Calculated properties

r²SCAN predicts that As_{Si} (next to 4 Nb, 9 Si and 1 Ti) in titanium niobium silicide TiNb2Si6 (C222) (1/24 substitution) has an energy of substitution of 0.15 eV.